Calculations on a (100) thin film of CrRh3 (t ≈ 8 Å, outermost Cr atoms replaced with V) with r²SCAN (remark: doubtful) yield a work function of 4.82 eV.
Calculations on a neutral vacant C site (VC) in KCuC2 (P42/mmc, No. 131) (cell size N_atoms = 32) with r²SCAN yield a net spin moment of the cell of 2 μB and a largest spin moment on one atom of 0.727 μB.
With LDA, we obtain for Cs2NiH4 (I4/mmm, No. 139) a mean electron mass of 0.56 m_e.
Calculations on Hf5NbN6 (R32, No. 155) with PBEsol yield an elastic constant C33 of 573.6 GPa, an elastic constant C44 of 132.3 GPa and a Poisson's ratio (Hill average) of 0.252.
Calculations on a neutral vacant Ir site (VIr) (5-fold site) in La2Ir3ZnGe4 (C222, No. 21) (cell size N_atoms = 30) with PBEsol yield a density of states within about 0.4 eV of the Fermi level of 0.546 states/eV per atom.
Calculations on the (10-11) facet of Ca4Ag2Ga (R-3m, No. 166) (13.1-Å-thick slab) with optPBE-vdW yield a work function of 2.93 eV.
With r²SCAN, we obtain for the (001) facet of CrB-type YSi (Cmcm, No. 63) (22.8-Å-thick slab) a work function of 3.12 eV.
Calculations on Hg substituting for Al in Ca4Al6O13 (I-43m) (1 in 12) with WC yield a computed widest gap near the Fermi level of 3.158 eV and a computed gap between filled and empty levels of 0.000 eV.